DFT results

Ti₃B₄ (100) surface [Immm], slab thickness = 4.5 Å by DFT (PBEsol) → computed band gap 0.0 eV
Ba3LaO4 [I4/mmm], (100) surface, 8.0 Å film by r2SCAN+D4 → computed band gap 0.0 eV